DFT results

We ran r2SCAN on an O atom (bonded to 3 In; 3.22 Å from the defect) at interstitial H (charge +1; as a hydroxyl; nearest metals In at 2.5 Å, In at 2.6 Å, In at 2.9 Å, In at 3.1 Å and In at 3.3 Å) in amorphous In₂O₃ (a-In₂O₃) (remark: not checked against measurements; a learned potential made the glass; the structure isn't a minimum in HSE06; without the cell's charged background, about 0.2 eV higher per unit of positive charge; with the core hole its sign may differ) and found that its initial-state contribution to the O 1s binding energy shift from the average over O atoms in the defect-free film is -0.13 eV and its initial-state ΔBE(O 1s) vs. the same atom without the defect is 0.19 eV. When orthorhombic Y₃Ge₅ (r2SCAN structure, axes a < c < b) is calculated with r2SCAN, the areal ballistic conductance for transport normal to the (111) plane is 0.221 ×10¹⁵ S/m². We ran PBEsol on the band of the Mo-O stretch of O bonded to two Hf and Mo (one mode per cell) at the reacting site after the step MoO2Cl2 → MoO2Cl* + Cl* on bare monoclinic HfO2(-111) (1.3 nm² cell) (remark: not checked against measurements; the product may have lower forms) and found that its infrared intensity per cell for polarization perpendicular to the surface is 37 km/mol. We ran scalar-relativistic r²SCAN on an isolated pair of neutral S and Ni atoms (lowest electronic state found) and found that its highest occupied one-electron energy level at an internuclear separation of 0.2 Å is -4.17 eV, its highest occupied one-electron energy level at an internuclear separation of 0.25 Å is -5.08 eV, its highest occupied one-electron energy level at an internuclear separation of 0.3 Å is -2.59 eV, its highest occupied one-electron energy level at an internuclear separation of 0.35 Å is -2.93 eV, its highest occupied one-electron energy level at an internuclear separation of 0.4 Å is -5.66 eV and its highest occupied one-electron energy level at an internuclear separation of 0.45 Å is -5.75 eV. We ran ωB97M-V//ωB97X-D3(BJ) on the gas-phase fragmentation of MoF₂Cl₂⁺ to Cl⁺ and neutral MoF₂Cl (remark: not checked against measurements) and found that its ΔE_diss(0 K) is 7.06 eV. When W_In near the a-Al₂O₃/a-In₃GaZn₂O₈ interface (0.3 Å into the amorphous In3GaZn2O8 from interface 1) is calculated with TASK (remark: one site in one model; the glass itself may hold the carrier; the same calculation in HSE06 missed its lab check), the +3/+1 trap level above the valence band edge of amorphous In₃GaZn₂O₈ is 1.94 eV. We ran transition-state theory on r²SCAN+rVV10 on the reaction Ge2H6(g) → GeH3* + GeH3* (dissociative adsorption; GeH3 goes to the Sn atom and GeH3 to the Ge atom) at the two atoms of one dimer (bare Ge and bare Sn) on 2×1-reconstructed Ge(001), otherwise H-terminated (2.56 nm² cell) (remark: this method missed its lab check on barriers; a lower path may exist) and found that its lg(r/s⁻¹) per free surface site, gas → TS, 1 Torr, 300 °C is -3.5, its lg(r/s⁻¹) per free surface site, gas → TS, 1 Torr, 400 °C is -2.7, its lg(r/s⁻¹) per free surface site, gas → TS, 1 Torr, 500 °C is -2.1, its log k (base 10, s⁻¹) referenced to the adsorbed state, T = 300 °C is 3.1, its log k (base 10, s⁻¹) referenced to the adsorbed state, T = 400 °C is 4.5 and its log k (base 10, s⁻¹) referenced to the adsorbed state, T = 500 °C is 5.6. We ran transition-state theory on RPBE with PBEsol's prefactor on a single adatom of Ru at a step of type A (square microfacet) on Ru(0001), its edge row having Ge in every third site (remark: the same calculation in r2SCAN+rVV10 missed its lab check on barriers; functionals disagree on its spin; the added element's arrangement is assumed) and found that its hopping rate per path for step descent at 25 °C is 0.10 s⁻¹, its hopping rate per path for step descent at 100 °C is 49 s⁻¹, its hopping rate per path for step descent at 250 °C is 57000 s⁻¹ and its hopping rate per path for step descent at 400 °C is 2.8e+06 s⁻¹. When a C atom (bonded to 3 H and N; one of 4 alike) of intact adsorbed SiMe2(NMe2)2 on clean TiN(100) (coverage 0.86 per nm²) is calculated with r²SCAN on r²SCAN+rVV10 geometries (remark: the hole is probably overscreened in this small cell), the Bader charge on core-ionised C, counting the hole's positive charge is -0.86 e and the gain in QTAIM electron population of the adsorbate due to the core hole (exaggerates the charge transfer) is 0.61. We ran RPBE//rev-vdW-DF2 on the surface step MoCl* + H* → Mo* + HCl* over Si-terminated Mo₃Si(110) (remark: this method puts whole depositions too far uphill) and found that its reaction energy E_rxn, non-interacting separate adsorbates is 1.79 eV. We ran r2SCAN on an O atom (bonded to 1 Ga and 2 Zn; 3.39 Å from the defect) at interstitial H (charge -1; as H on metal; nearest metals Ga at 1.5 Å, Ga at 2.5 Å, Zn at 2.8 Å, Ga at 3.3 Å and Ga at 3.4 Å) in amorphous InGaZnO4 of low density (5.53 g/cm³) (remark: such values missed their lab check; a learned potential made the glass; usually not the lowest form at this charge; includes a lasting rearrangement of the glass) and found that its oxygen-17 quadrupolar coupling C_Q is 4.83 MHz and its η_Q is 0.24. We ran ωB97X-D3(BJ) on gaseous GeMe(OH) (name: hydroxo(methyl)germanium) and found that its Ge–C distance is 1.977 Å, its Ge–O distance is 1.798 Å and its angle subtended at Ge by C and O is 94 °. We ran one-shot HSE06 on r²SCAN+rVV10 orbitals and geometries on a free-standing (111) film of 5 cation layers cut from polar orthorhombic (Pca21) Hf0.5Zr0.5O2 (polar axis c, Hf and Zr in alternate planes, with 1 × (O replaced by N on the positive face and O replaced by F on the negative face) per 45 Å² cell) (remark: not checked against measurements; the k-mesh can miss a band edge) and found that its bulk-based EA of the positively polarized surface is 1.87 eV and its electron affinity from the bulk CBM at the negative polar surface is 2.13 eV. We ran r²SCAN on r²SCAN+rVV10 geometries on the 6-cation-layer brookite TiO₂(001) slab in vacuum (indexed on a 9.2 × 5.4 × 5.1 Å cell, with 5 H2O taken up on each face per 50 Å² cell) (remark: not checked against measurements; these methods wrongly put other TiO2 phases below rutile) and found that its total energy referenced to the bulk P42/mnm rutile phase and isolated H₂O molecules (T = 0 K) is -144.1 meV per cation and its ΔE_bulk of the parent crystal vs. rutile (P42/mnm) is -28.7 meV per cation. We ran LDA on r²SCAN+rVV10 geometries on a wurtzite-phase AlN(0001) film with top and bottom IrAl(110) electrodes shorted together (8 cation planes thick, CsCl-type IrAl strained to fit the film, abrupt single-domain model, polarized from bottom to top, with one N moved from the film's outermost layer into the electrode at the top interface, one per 83 Å², neutral cell) (remark: not checked against measurements; the electrode is strained by up to 5.8%) and found that its total-energy change for uptake of that nitrogen atom by the electrode is 3.72 eV. When adsorbed OSiO on Si-terminated C54-TiSi₂(111) is calculated with optB88-vdW//rev-vdW-DF2 (remark: the same calculation in rev-vdW-DF2 missed its lab check), the energy of formation from H₂O(g), SiH₄(g) and H₂(g) is -2.38 eV.